Computed values

ScHf$_2$Pd$_3$ (Imma) by r2SCAN => ΔH$_f$ -0.70 eV/atom
(NH$_4$)$_2$VOF$_4$ (Pna2$_1$) by r2SCAN+U+rVV10 => B/G ratio 1.96, speed of longitudinal sound waves 5.13 km s⁻¹, transverse sound velocity 2.83 km s⁻¹, mean sound speed 3.15 km s⁻¹, Θ$_D$ 472 K, minimum lattice contribution to the thermal conductivity 1.5 W/(m·K)
Y$_6$Au$_2$Zn (Immm) by r2SCAN => hyperbolic window width 0.00 eV, mean interband ε″ (800–2500 nm) 40
InSn4Se5 (Immm) by r2SCAN+rVV10 => electron occupation of the 4p subshell per selenium atom 4.5, occupied Se 4p band center relative to the Fermi level -3.53 eV